Calculated properties

* In-Ga-Zn oxide (amorphous, 1:4:1 metal atomic ratio), Ga atom (bonded to 4 O; 3.47 Å from the defect) at an O vacancy (charge 0; the missing O was bonded to 3 Ga; nearest metals Ga at 1.4 Å, Ga at 1.7 Å, Ga at 2.4 Å, Ga at 3.5 Å and In at 3.6 Å): r2SCAN (remark: such values missed their lab check; a learned potential made the glass) ⁷¹Ga quadrupole coupling constant (C_Q) -11.6 MHz, asymmetry parameter η of the electric field gradient tensor 0.67
* monoclinic ZrO₂ in P2₁/c, no. 14, nearest-neighbor N_{O}–Fᵢ pair, charge -1, spin 1/2, on the O site with 3 Zr at a mean 2.09 Å, about C1 symmetry, nucleus: O with 3 Zr at 2.05 to 2.11 Å, 2.45 Å from the atom with the most spin: DD-PBE0 on HSE06 geometries (remark: this charge is never the stable one) a_iso(¹⁷O) -29.8 MHz, uniaxial hyperfine constant b of the oxygen-17 nucleus (A∥ = a + 2b) -12.0 MHz, Voronoi spin population of the atom 0.070 electrons
* one Cs atom on free-standing monolayer 1T-HfS2 with one S vacancy in the upper face, where it lands from above: r2SCAN+rVV10 Cs Bader charge 0.87 e, m_Hirshfeld(Cs) 0.08 Bohr magnetons, spin moment of the whole cell (N↑ − N↓) 1 Bohr magnetons, shortest Cs-S distance 3.95 Å, shortest Cs-Hf distance 4.28 Å
* hydrogen-containing amorphous carbon (36 at.% H, cell formula C₉₆H₅₄), reaction C-C + HBr → C-Br + H-C of one molecule with one C-C bond, at one 1.58 Å bond picked for a low transition state, with the attacked C bonded to 4 C, and the leaving C to 1 H and 2 C at angles of 110° and 125° to the bond: r2SCAN on r2SCAN+rVV10 geometries (remark: barely checked against measurements; the glass is a bond-switching model; probably about 0.2 eV too low, to judge by coupled cluster on molecules; the molecule is no longer intact at the start; a higher saddle may lie on the way) reaction barrier measured from the molecule's most stable state beside the bond 1.85 eV
* InP, B_{P} defect, defect conc. 1E20/cm³, zero charge, 2 unpaired e⁻: PBEsol (partly with r2SCAN force constants) + T-matrix and Boltzmann transport (remark: the same calculation in r2SCAN missed its lab check; leaves out scattering by the defect's spin or reorientation; rough, as its electronic state depends on the k-points; sensitive to a small gap between the defect's levels) κph at room temperature for a 20 nm phonon-boundary scattering length 3.23 W/(m·K), κph at room temperature for a 100 nm phonon-boundary scattering length 6.59 W/(m·K), κph at room temperature for a 1000 nm phonon-boundary scattering length 12.6 W/(m·K)
* CuInP₂Se₆ monolayer isostructural with monolayer CuInP₂S₆, at -2% biaxial strain, uniform polarization reversal at fixed lattice, starting with the dipole pointing up, s is the path length over all atoms: r2SCAN+rVV10 (remark: not checked against measurements) height of the mobile cation above the layer's middle at s = 0.36 Å 0.94 Å, height of the mobile cation above the layer's middle at s = 0.74 Å 0.60 Å, height of the mobile cation above the layer's middle at s = 1.05 Å 0.33 Å, height of the mobile cation above the layer's middle at s = 1.47 Å 0.03 Å, height of the mobile cation above the layer's middle at s = 1.69 Å 0.05 Å, height of the mobile cation above the layer's middle at s = 1.94 Å 0.00 Å
* Si₃₀C₁₀O₅₅H₃₀ supercell representing OSG (SiCOH) with 1 terminal methyl per 3 Si, reaction Si-O + HBr → Si-Br + H-O of one molecule with one Si-O bond, product of attack on a representative 1.62 Å Si–O bond, attacked Si initially coordinated by 4 O, leaving O by 2 Si at 137° to that bond: r2SCAN+rVV10 (remark: the glass is a bond-switching model; the attacked bond doesn't fully break) attacked-Si Bader charge 3.15 e, Bader charge of the leaving oxygen -1.54 e, net atomic charge of the molecule's Br from Bader analysis -0.68 e, transferred-H Bader charge 0.67 e
* the aqueous cleavage of the Si-C bond of Si(OSiH3)2(OH)-CH3 (a cluster model of a low-k organosilicate) by water, 3 further explicit waters, in pure water, an alternative to the lowest path found, dissociative path: ωB97M-V/C-PCM//B3LYP-D4 (remark: this method missed its lab check; rough, as a constrained structure stands in for a saddle) Gibbs free energy barrier at 25 °C (largest rise from the reactants or any preceding minimum) 220.6 kJ mol⁻¹
* amorphous In-Zn-O with In:Zn = 1:5, O atom (neighbours Zn at 1.94 Å (which has 4 O), Zn at 1.98 Å (4 O), Zn at 2.02 Å (3 O), Zn at 2.07 Å (4 O); 2.95 Å from the defect) at an O vacancy holding one H (charge +1; as H on metal; the missing O was bonded to 1 In and 3 Zn; nearest metals Zn at 2.0 Å, Zn at 2.2 Å, In at 2.6 Å, Zn at 2.7 Å and Zn at 3.2 Å): HSE06 ΔSCF on r2SCAN geometries (remark: not checked against measurements; a learned potential made the glass; without the cell's charged background, about 0.2 eV higher per unit of positive charge) O 1s core-level binding energy shift relative to the O average in the defect-free film -0.04 eV
* AlN, nearest-neighbor B_{Al}–S_{N} pair, charge 0, spin 1/2, about Cs symmetry, nucleus: Al with 4 N at 1.88 to 1.92 Å, 2.49 Å from the atom with the most spin, mean of 2 alike: HSE06 (remark: this charge is never the stable one) quadrupole coupling constant CQ(²⁷Al) -1.87 MHz, ηQ 0.57, Voronoi spin population of the atom 0.064 electrons, site-projected net spin of s character (PAW sphere) -0.001 electrons, net p-electron spin within the atom's projector augmented-wave sphere 0.009 electrons, atomic d spin population ρd (PAW sphere) 0.013 electrons
* bare Mo(110), ordered monolayer of the alcohol C10H5F17O (R-OH → RO* + ½ H2, R = 1H,1H,2H,2H-perfluorodecyl), 3.58 molecules per nm², 1 per cell: rev-vdW-DF2 (remark: not checked against measurements) monolayer formation energy per molecule from the uncoated substrate and the vapor (negative values favorable) -2.36 eV, monolayer formation energy per unit area from the uncoated surface and the gas (negative if favourable) -8.4 eV/nm², work function of the bare surface 4.86 eV
* HfSiO₄ in I4₁/amd, no. 141, Mn_{Hf} defect, charge -1, spin 2, about C2v symmetry, nucleus: O with 1 Si at 1.64 Å, 1 Mn at 1.97 Å and 1 Hf at 2.28 Å, 1.97 Å from the atom with the most spin, mean of 2 alike: r2SCAN on HSE06 geometries (remark: in a test radical the isotropic part was over 25% off the all-electron value) a_iso(¹⁷O) 2.65 MHz, uniaxial hyperfine constant b of the oxygen-17 nucleus (A∥ = a + 2b) 1.34 MHz